First-principles data

Sn2HfSSe5 (P3m1)
functional: r2SCAN+D3(BJ)
ΔHf: -0.9 eV atom⁻¹

Cu3Ni12Co (P4/mmm)
functional: DFT-r2SCAN
ΔHf: 0.0 eV atom⁻¹

Sn3Ag2GeTe6 (C2/m)
functional: AM05
remark: doubtful: it includes the strain energy of another functional's geometry
ΔHf: -0.2 eV atom⁻¹

Cd3GeTe4 (Pm-3m)
functional: rMS-RPBEl
ΔHf: -0.2 eV atom⁻¹

GaCuSb (I4mm)
functional: r2SCAN+SOC
remark: doubtful: it includes the strain energy of another functional's geometry
ΔHf: 0.3 eV atom⁻¹

NbBi2KO6 (R3)
functional: DFT-PBEsol
ΔHf: -1.9 eV atom⁻¹

LaY4 (R-3m)
functional: DFT-r2SCAN
ΔHf: 0.0 eV atom⁻¹

Bi2GaIn (Pmm2)
functional: PET-OMat-S (machine-learned potential)
remark: doubtful: it relaxed to a cell whose proportions differ from the given one's by over 8%
ΔHf: 0.1 eV atom⁻¹